| Crystal | Space group | Case | Method | Remark | Result |
|---|---|---|---|---|---|
| the reaction 1/3 [CuCl]3(g) → Cu(s) + 1/2 Cl2(g) | - | - | ωB97M-V with measured sublimation enthalpies | this method missed its lab check | change in enthalpy on reaction, ΔH, at 298 K 0.92 eV |
| gaseous SiOClBr | - | name: bromochlorooxosilicon | ωB97M-V//ωB97X-D3(BJ) | - | root-mean-square (RMS) radius of the orbital occupied by the extra electron in the geometry-optimized anion 2.0 Å |
| scission of surface-bound CC(O)CC(C)O into surface-bound CC(C)O and CCO on Mo(321) | - | - | rev-vdW-DF2 | this method missed its lab check | intrinsic activation energy of the surface step, from the adsorbed reactant 1.20 eV |
| decomposition step of surface-bound cyclic CH2CH2CH2CH2CH to cyclic CH2CH2CH2CHCH plus adsorbed H on Ru(0001) | - | - | rev-vdW-DF2 | this method missed its lab check | intrinsic activation energy of the surface step, from the adsorbed reactant 0.09 eV |
| gas-phase reaction SnF3(OH) → SnF3 + OH | - | - | ωB97M(2)//PBE0-D3(BJ) | not checked against measurements | BDE at 298 K 363.4 kJ/mol |
| β-ZrF4(-111) | - | reaction Zr* + 4 F* + 4 HCl(g) → Zr vacancy + ZrCl4(g) + 4 HF(g) at a top Zr atom (originally bonded to 6 F), 1.80 nm² cell | rev-vdW-DF2//r2SCAN+rVV10 | r2SCAN+rVV10 missed its lab check on which materials etch | overall reaction energy per removed atom 2.91 eV |
| additional lanthanum atom in the amorphous Al2SiO5 matrix | - | mean over cells' lowest sites | PBEsol on r2SCAN geometries | not checked against measurements; a learned potential made the glass; charge or spin leaves the guest in some cells | E(1+/0) - E_VBM 3.18 eV |
| indium gallium oxide (amorphous, 3 In per 1 Ga) | - | In atom (bonded to 6 O; 3.21 Å from the defect) at an O vacancy (charge +2; the missing O was bonded to 1 In and 2 Ga; nearest metals Ga at 2.0 Å, Ga at 2.1 Å, In at 2.2 Å, Ga at 3.2 Å and In at 3.2 Å) | LAK on r2SCAN geometries | such values missed their lab check, which had only other elements; a learned potential made the glass | ¹¹⁵In quadrupolar coupling constant C_Q -240 MHz |
| amorphous InGaZnO4 | - | In atom (with a share of the trapped electrons; neighbours O at 2.15, 2.20, 2.35 and 2.37 Å; nearest metal Zn at 2.88 Å; 1.84 Å from the defect) at an O vacancy (charge 0; the missing O was bonded to 2 In and 1 Zn; nearest metals Zn at 1.7 Å, In at 1.8 Å, In at 2.2 Å, Zn at 2.7 Å and Zn at 3.1 Å) | r2SCAN ΔSCF | not checked against measurements; a learned potential made the glass | In 3d BE shift vs. mean In BE of the defect-free film -0.22 eV |
| amorphous In-Zn oxide (In:Zn = 5:1) | - | In atom (neighbours O at 2.13, 2.14, 2.17, 2.22, 2.26 and 2.27 Å; nearest metal In at 3.14 Å; 3.04 Å from the defect) at interstitial H (charge 0; as H on metal; nearest metals Zn at 1.9 Å, Zn at 2.8 Å, Zn at 3.0 Å, In at 3.0 Å and In at 3.1 Å) | HSE06 on r2SCAN geometries | a learned potential made the glass; this method's Ga and In couplings were 30 to 70% too small in two measured radicals; the isotropic part lacks core polarization; this form is never the stable one in HSE06 | isotropic hyperfine constant A_iso of ¹¹⁵In -41.4 MHz; ¹¹⁵In hyperfine coupling tensor principal component (smallest in magnitude) -40.7 MHz; second-strongest principal hyperfine coupling to the indium-115 nucleus -41.3 MHz; ¹¹⁵In hyperfine coupling tensor principal component (largest in magnitude) -42.3 MHz |
| m-HfO2 (-101) slab in vacuum (P21/c, 8 cation layers) | - | with 1 HCl taken up on each face per 35 Å² cell | r2SCAN+rVV10 | not checked against measurements | cation sublattice layer spacing L1–L2 (L1 at the surface, both faces averaged) 1.863 Å; cation sublattice layer spacing L2–L3 (L1 at the surface, both faces averaged) 2.037 Å; cation sublattice layer spacing L3–L4 (L1 at the surface, both faces averaged) 1.975 Å; cation sublattice layer spacing L4–L5 (L1 at the surface, both faces averaged) 1.968 Å |
| MoOCl4* + SiH3* -> MoOCl3* + SiH3Cl* on Si-terminated Mo5Si3 (110) | - | - | harmonic transition-state theory on r2SCAN+rVV10//rev-vdW-DF2 | the same calculation in rev-vdW-DF2 missed its lab check on barriers; further bonds break past the saddle | log10 of the forward rate constant in s⁻¹ at 200 °C, per site at unit coverages -4.6; log10 of the forward rate constant in s⁻¹ at 300 °C, per site at unit coverages -1.4; log10 of the forward rate constant in s⁻¹ at 400 °C, per site at unit coverages 0.8 |
| the gas-phase reaction MoOI4 → MoOI3 + I | - | - | PBE0-D3(BJ) | - | BDE at 298 K 86.9 kJ/mol; entropy of reaction, ΔS_rxn (T = 298 K, P = 1 bar) 138 J/(mol K) |
| amorphous Si3N4 with 4.3 NH2 and 4.3 NH per nm² | - | reaction [C5H8O2]H* + RuO4 → [C5H8O2]ORuO2(OH)* at a full inhibitor layer of pivalic acid (bound by tBuCOOH + NH2* → C5H9O2* + NH3; 3.4 per nm²), less one molecule per cell,, 1.16 nm² cell, gas at 10 Pa | transition-state theory on r2SCAN+rVV10 | not checked against measurements; an unconfirmed saddle; its edge-sharing tetrahedra may be unusually reactive; one patch of a glass that a learned potential made; the slab has a lower form; with estimated vibrations | log10 of the net rate per site in s⁻¹ at 150 °C, ignoring competing reactions -5.6; log10 of the net rate per site in s⁻¹ at 250 °C, ignoring competing reactions -4.4; log10 of the net rate per site in s⁻¹ at 350 °C, ignoring competing reactions -3.7 |
| Cd–Ir pair (neutral atoms, isolated) | - | lowest electronic state found, spin-unrestricted | scalar-relativistic LDA | unlike r2SCAN's | number of unpaired electrons (n_α − n_β) at r = 0.45 Å 3; number of unpaired electrons (n_α − n_β) at r = 2.2 Å 1 |
| a-SiBCN containing 8 at.% H (Si28B24N54C8H10 cell) | - | reaction Si-N + H2 → Si-H + H-N of one molecule with one Si-N bond, at one 1.77 Å bond picked as typical, with the attacked Si bonded to 4 N, and the leaving N to 1 B and 2 Si at angles of 110° and 130° to the bond | PBE0-D3(BJ) on r2SCAN+rVV10 geometries | the glass is a bond-switching model; this glass's gap and easiest reactions may be those of defects | calculated band gap E_g at Γ of the pristine host (no molecule present) 4.09 eV; calculated Γ–Γ gap of the periodic cell at the reactant-complex geometry 4.11 eV |
| a Si dangling bond (backed by two Si and one O) near the interface of SiO2 on Si0.75Ge0.25(001) strained to Si | - | 0.8 Å into the Si0.75Ge0.25 from interface 2 | TASK | one site in one model; the same calculation in HSE06 failed its lab check on Si and SiC | (+1/0) charge transition level above the VBM of Si0.75Ge0.25 0.11 eV |
| gaseous ZrClBr⁺ | - | doublet, cation of: bromochlorozirconium | ωB97X-D3(BJ) | - | distance between Zr and Cl 2.249 Å; distance between Zr and Br 2.390 Å; Br–Zr–Cl angle 112 ° |
| gaseous MeOH | - | name: methanol | r2SCAN-D4//ωB97X-D3(BJ) | this method's mean absolute error is over its lab check's limit | first vertical ionization energy 10.71 eV |
| pyridine adsorbed on Si0.5Ge0.5(100)-(2×1), with one Cl on each dimer atom | - | coverage 0.82 per nm², intact | r2SCAN+rVV10 | not checked against measurements; one random arrangement of the alloy; a bond of the surface opens | adsorption energy (negative if bound) -0.59 eV |
| the gas-phase reaction AlH2(OMe) → AlH + MeOH | - | - | ωB97M(2)//PBE0-D3(BJ) | not checked against measurements | reaction enthalpy at 298 K 249.7 kJ/mol |
| gas-phase EI fragmentation SiHClI2 + e⁻ → [SiHClI]⁺ + I + 2e⁻ | - | - | r2SCAN-D4//ωB97X-D3(BJ) | not checked against measurements | reaction threshold energy from thermochemistry at 0 K 10.62 eV |
| pristine RuAl (110) facet | - | surface Ru atom (bonded to 6 Al and 4 Ru, and to O of the adsorbate; level with the adsorbate-free surface's top heavy atom) beside intact adsorbed EtCOOH, coverage 1.00 per nm² | r2SCAN on r2SCAN+rVV10 geometries | - | ground-state q_Bader(Ru) -1.53 e; Bader charge on Ru in the core-hole state, including the charge of the hole -1.40 e |
| Rh(cod)Cp adsorbed on Rh(111) precovered with 7.6 O per nm² | - | 1.57 nm² cell, cod: 1,5-cyclooctadiene | r2SCAN+rVV10//rev-vdW-DF2 | the same calculation in rev-vdW-DF2 missed its lab check on clean surfaces; the search may have missed a lower arrangement of the layer; the slab's lower magnetic state isn't used | formation energy (against Rh(cod)Cp(g)) -1.51 eV; adsorption energy penalty vs. the clean surface (positive = weaker binding) 0.42 eV |
| the gas-phase protolysis CoCp(CO)2 + N2H4 → Co(NH2NH)(CO)2 + CpH | - | - | transition-state theory with Eckart tunneling on PW6B95-D3(BJ)//ωB97X-D3(BJ) | the same calculation in ωB97M-V missed its lab check on rates | log10 of the high-pressure-limit rate constant (cm³ molecule⁻¹ s⁻¹) at 100 °C -36.1; log10 of the high-pressure-limit rate constant (cm³ molecule⁻¹ s⁻¹) at 200 °C -31.6; log10 of the high-pressure-limit rate constant (cm³ molecule⁻¹ s⁻¹) at 300 °C -28.7; log10 of the high-pressure-limit rate constant (cm³ molecule⁻¹ s⁻¹) at 400 °C -26.6 |
| one additional H atom incorporated in an amorphous Ru50Ta50 matrix | - | in one cell, at the most stable site, with nearby atoms Ta 1.96, Ta 1.96, Ta 1.98, Ta 1.98 Å away, without zero-point energy | PBEsol on rescaled r2SCAN geometries | the same calculation in r2SCAN missed its lab check on diffusion barriers; a learned potential made the glass | solution energy per atom at the energetically most favourable site, relative to H2(g) -0.44 eV |
| amorphous In-Ga-Zn oxide (In:Ga:Zn = 4:2:3) | - | Zn atom (bonded to 4 O; 3.95 Å from the defect) at an O vacancy holding two H (charge +2; as one H on metal and a hydroxyl; the missing O was bonded to 2 In and 2 Ga; nearest metals Ga at 1.8 Å, Ga at 2.2 Å, In at 2.4 Å, In at 2.5 Å and Zn at 3.5 Å) | HSE06 on r2SCAN geometries | such values missed their lab check; a learned potential made the glass | ⁶⁷Zn quadrupole coupling C_Q (eQV_zz/h) 19.8 MHz |
| amorphous SiO2 slab bearing 4.1 OH per square nanometer of surface | - | band of the Si-O stretch of OH bonded to Si (mixed with the motion of the slab's own bonds; the 3rd highest in wavenumber of 3 such; 2 modes per cell) at the reacting site after the step O-SiHCl2* + H2O → O-SiHCl(OH)* + HCl (earlier: SiHCl3 binds at O-H and loses Cl as HCl), 1.5 nm² cell | PBEsol | not checked against measurements; one small patch, and a learned potential made the glass; the product may have lower forms; rough, from few k-points | IR intensity per cell summed over both in-plane directions 600 km/mol |
| ZrO2 | Pca21 | P on O's site, on the 4a site with 3 Zr + 1 O neighbours at a mean 2.23 Å | DD-RSH-CAM | a further charge may be stable; this method missed its lab check | most positive thermodynamically stable charge state 5 e; lowest value of q among the stable charge states -1 e |
| amorphous oxide with a metal composition of In:Ga:Zn = 2:1:1 | - | Zn atom (bonded to 4 O at 1.95 to 2.26 Å), defect-free, quenched sample 3 | LAK on r2SCAN geometries | such values missed their lab check; a learned potential made the glass | ⁶⁷Zn quadrupole coupling C_Q (eQV_zz/h) 23.2 MHz |
| Zr-substituted perovskite SrTiO3 (1 Zr on Ti sites per 4 formula units) | - | (001) film clamped to the lattice of SrMoO3, space group P1, pseudocubic axes a ≤ b | LDA | the same calculation in r2SCAN+rVV10 missed its lab check; for one orientation of the dopants; the cell is polar, so this may be a frozen ferroelectric's response; r2SCAN+rVV10 missed a lab check of how strain shifts anatase's soft mode; omits the quantum motion that keeps real SrTiO3 non-polar | soft-mode wavenumber along a 91 1/cm; frequency of the soft mode polarized along b 33 1/cm; soft phonon frequency for polarization along c 156 1/cm; fractional soft-mode contribution to ε_ion along a 0.14; ratio of the soft-mode dielectric strength to the ionic permittivity along b 0.13; soft-mode fraction of the ionic dielectric constant along c 0.16 |
| diamond cubic Si | Fd-3m | Fe on Si's site, net spin 4 μB at charge 0 and 5 μB at charge -1 | HSE06 | the spin is unsure; the carrier changes its orbital on the way; such barriers missed their lab check, and real ones can be far lower | electron capture barrier E_b (classical, CCD, initial charge state q = 0) 1.44 eV; Marcus activation energy for electron capture by the defect in charge state 0 1.35 eV; Marcus barrier height for hole trapping at the defect with charge -1 0.30 eV |